First-principles data

We ran DFT (LDA) on the (11-20) surface of CrIr (P-6m2) (6.6 Å film) and found that its work function φ is 4.93 eV.
When Ag1 Au2 Rh1 Sc4(11-20) surface (R-3m, #166) (thickness t = 4.7 Å) is calculated with DFT-PBEsol, the work function φ is 3.50 eV.
When Au2 Zr1(110) surface (I4/mmm, #139) (thickness t = 7.5 Å) is calculated with DFT-PBEsol, the work function φ is 4.47 eV.
When the (010) surface of Al2AsSb (R-3m) (5.7 Å film) is calculated with DFT-HSE06, the work function φ is 3.97 eV.
When C1 N1 Ta2(110) surface (Cmc2₁, #36) (thickness t = 12.4 Å) is calculated with DFT-HSE06, the work function φ is 2.86 eV.
When a (101)-oriented film of Ga1 Ru1 Sr1 (~8 Å thick, indexed on the ordered crystal's axes, outermost Ga replaced by Sn) is calculated with HISS (remark: doubtful: this k-mesh is coarse for a metal), the work function φ is 4.02 eV.
When Hf₂CSe MAX phase(11-20) surface (thickness t = 5.1 Å) is calculated with DFT-PBEsol, the work function φ is 3.85 eV.
When Al1 Fe2 W1(110) surface (P4/mmm, #123) (thickness t = 16.1 Å) is calculated with DFT-r2SCAN, the work function φ is 4.81 eV.
We ran DFT-HSE06 on Pt1 Y3 Zn2(10-10) surface (P-3m1, #164) (thickness t = 8.5 Å) and found that its work function φ is 3.44 eV.
We ran DFT-HSE06 on a (010)-oriented film of Al2 Ga1 Hf3 Ni1 Pd2 (thickness ≈ 12 Å, indexed as {10-10} in the underlying hexagonal cell, Pt substituted for the outermost Pd) and found that its work function φ is 4.25 eV.
When Sr4 Te5 Y1(110) surface (I4/m, #87) (thickness t = 21.7 Å) is calculated with MS0, the work function φ is 1.93 eV.
When Au1 Co3 Sn2(10-10) surface (P-3m1, #164) (thickness t = 7.5 Å) is calculated with DFT-HSE06, the work function φ is 4.51 eV.
We ran DFT-HSE06 on a (001) film of Ca2PtAs2 (about 10 Å thick (on the ordered crystal's own axes), with Sb for the outermost As) and found that its work function φ is 4.93 eV.
When ordered W₀.₅Mo₀.₅Ge₂(010) surface (Cmmm, #65) (thickness t = 16.4 Å) is calculated with vdW-DF3-opt2, the work function φ is 4.66 eV.
When the (100) surface of UWC2 (Pnma) (11.2 Å film) is calculated with DFT-PBEsol, the work function φ is 3.89 eV.
When Al1 Cu1 Ti1(11-20) surface (P-6m2, #187) (thickness t = 10.5 Å) is calculated with vdW-DF-C09, the work function φ is 4.19 eV.
When Al3 Co2 Cu1(101) surface (P4/mmm, #123) (thickness t = 8.1 Å) is calculated with HSE12s (remark: doubtful: the cells may be in different spin or electronic states, so their differences needn't come from the stated change), the work function φ is 4.36 eV.
When C1 N3 Zr4(110) surface (P4/mmm, #123) (thickness t = 9.2 Å) is calculated with r2SCAN+D3(BJ), the work function φ is 2.27 eV.
We ran DFT-PBEsol on In1 La2(010) surface (Pnma, #62) (thickness t = 11.1 Å) and found that its work function φ is 3.18 eV.
When Ir1 Nb1 Ti1 V1(110) surface (F-43m, #216) (thickness t = 10.9 Å) is calculated with DFT-r2SCAN, the work function φ is 4.44 eV.
When a (100)-oriented film of ordered Ba₀.₅Sr₀.₅Au₂ (thickness ≈ 7 Å, indexed as {11-20} in the underlying hexagonal cell, Ni substituted for the outermost Au) is calculated with vdW-DF-C09, the work function φ is 2.48 eV.
We ran EV93 on rutile iridium(IV) oxide(101) surface (thickness t = 7.7 Å) and found that its work function φ is 4.60 eV.
When C5 Ta4 Ti1(010) surface (Immm, #71) (thickness t = 6.6 Å) is calculated with DFT-r2SCAN, the work function φ is 3.44 eV.
We ran DFT-PBEsol on the (110) surface of Ti2NbSn (Ama2) (4.3 Å film) and found that its work function φ is 3.98 eV.